When ScNi₂Al₂ (space group #129) is calculated with PBEsol+DMFT, the maximum long-time d-shell magnetic moment in the paramagnetic phase is 0.058 Bohr magnetons, the largest instantaneous d-shell moment m_inst is 0.975 Bohr magnetons and the ratio of the quasiparticle effective mass to the band mass is 1.109.
When ordered Mg₀.₇₅Cd₀.₂₅S (space group #215) is calculated with PBEsol+D3(BJ), the calculated energy band gap is 2.76 eV.